Calculated properties

| crystal | system | functional | remark | shortest bond length Zr-O [Å] | longest bond length Zr-O [Å] | bond length Zr-F (to the adsorbate) [Å] |
|---|---|---|---|---|---|---|
| monoclinic ZrO2(-111) hydroxylated to 4.5 bridged OH groups/nm² | surface Zr atom (bonded to 6 O, and to F of the adsorbate; 1.5 Å below the adsorbate-free surface's top heavy atom) beside reacted XeF2 (split into Xe (with no bond to the surface) and 2 × F (on Zr)), adsorbate coverage of 0.75 per nm² | r2SCAN+rVV10 | other products may be lower | 2.08 | 2.35 | 2.00 |